Sr2Mg3H10 [C2/m] | r2SCAN | elastic tensor component C11 92.9 GPa | elastic tensor component C12 17.8 GPa | elastic tensor component C13 27.8 GPa | elastic tensor component C22 93.5 GPa | elastic tensor component C23 31.1 GPa | elastic tensor component C33 65.1 GPa
Lu2PbS4 [Pnma] | r2SCAN | elastic tensor component C11 86.9 GPa | elastic tensor component C12 33.6 GPa | elastic tensor component C13 45.2 GPa | elastic tensor component C22 130 GPa | elastic tensor component C23 47.8 GPa | elastic tensor component C33 127 GPa
RhBaKH6 [F-43m] | r2SCAN | elastic tensor component C11 56.9 GPa | elastic tensor component C12 20.3 GPa | elastic tensor component C44 16.7 GPa
Rh2NbTa5 [P-4m2] | r2SCAN | elastic tensor component C11 467 GPa | elastic tensor component C12 115 GPa | elastic tensor component C13 120 GPa | elastic tensor component C33 463 GPa | elastic tensor component C44 86.4 GPa | elastic tensor component C66 84.9 GPa
monoclinic tantalum trisulphide | r2SCAN+rVV10 | elastic tensor component C44 40.5 GPa | elastic tensor component C55 27.6 GPa | elastic tensor component C66 23.7 GPa | elastic tensor component C15 4.6 GPa | elastic tensor component C25 6.7 GPa | elastic tensor component C35 12.5 GPa
C32H32N2O2 [P-1] | r2SCAN+rVV10 | elastic tensor component C24 -10.1 GPa | elastic tensor component C25 -4.1 GPa | elastic tensor component C26 24.9 GPa | elastic tensor component C34 1.5 GPa | elastic tensor component C35 1.4 GPa | elastic tensor component C36 6.8 GPa
Nb4ZrHf [F-43m] | r2SCAN | elastic tensor component C11 183 GPa | elastic tensor component C12 127 GPa | elastic tensor component C44 26.0 GPa
InHf4GeN2 [P-6m2] | r2SCAN | elastic tensor component C11 270 GPa | elastic tensor component C12 90.1 GPa | elastic tensor component C13 130 GPa | elastic tensor component C33 258 GPa | elastic tensor component C44 112 GPa
Pt2Ni3 [Pm] | r2SCAN | elastic tensor component C46 -29.0 GPa
C2H7N4O5PZn [P21/c] | r2SCAN+rVV10 | elastic tensor component C44 17.5 GPa | elastic tensor component C55 15.1 GPa | elastic tensor component C66 23.3 GPa | elastic tensor component C15 -9.0 GPa | elastic tensor component C25 3.7 GPa | elastic tensor component C35 -5.7 GPa
Co5NiMgO12 [P1] | r2SCAN+U+rVV10 | elastic tensor component C45 -0.2 GPa | elastic tensor component C46 4.2 GPa | elastic tensor component C56 -0.1 GPa
Sr2IrC [Immm] | r2SCAN+rVV10 | elastic tensor component C11 343 GPa | elastic tensor component C12 4.9 GPa | elastic tensor component C13 2.4 GPa | elastic tensor component C22 73.2 GPa | elastic tensor component C23 11.9 GPa | elastic tensor component C33 32.5 GPa
Ga2Cu2MgSr [P-3m1] | r2SCAN | elastic tensor component C11 144 GPa | elastic tensor component C12 43.8 GPa | elastic tensor component C13 22.2 GPa | elastic tensor component C33 114 GPa | elastic tensor component C44 28.8 GPa | elastic tensor component C14 7.1 GPa
NbHf3N [Pm-3m] | r2SCAN | elastic tensor component C11 265 GPa | elastic tensor component C12 123 GPa | elastic tensor component C44 114 GPa
Sc2CuAg3 [P4mm] | r2SCAN | elastic tensor component C11 126 GPa | elastic tensor component C12 95.8 GPa | elastic tensor component C13 75.9 GPa | elastic tensor component C33 170 GPa | elastic tensor component C44 47.5 GPa | elastic tensor component C66 84.9 GPa
Ga2PdCaSi [Cmcm] | r2SCAN | elastic tensor component C44 28.3 GPa | elastic tensor component C55 62.5 GPa | elastic tensor component C66 36.9 GPa